Computed values

Compound & System & Method & Remark & Result \\
\hline
stepped (000$\bar{1}$) surface of 4H-SiC (bilayer step height), all other surface sites capped by H & reaction H2O(g) → OH* + H* (dissociative adsorption; OH goes to the Si atom and H to the C atom) at an atom of a step's edge and the lower terrace's nearest (bare Si and bare C), 2.62 nm² cell & r2SCAN+rVV10 & - & length of the new O-Si bond in the product 1.66 Å; length of the new H-C bond in the product 1.10 Å \\
amorphous SiO$_{2}$ with 4.1 OH per 100 Å² of surface & reaction CH3O3S* + H* → MeSO3H at a full inhibitor layer of methanesulfonic acid (bound by MeSO3H + OH* → CH3SO3* + H2O; 3.4 per nm²), 1.45 nm² cell & r2SCAN+rVV10 & one patch of a glass that a learned potential made; the slab has a lower form & length of the new O-Si bond in the product 1.65 Å \\
Si(100)-(2×1), with one H on each dimer atom & reaction MoO2Br2 → MoOBr2(H)* + O* (in which its Mo-O bond parts, with what it took from the surface in brackets), 1.18 nm² cell & r2SCAN+rVV10 & - & length of the new O-Si bond in the product (shorter of two) 1.64 Å; length of the new O-Si bond in the product (longer of two) 1.65 Å \\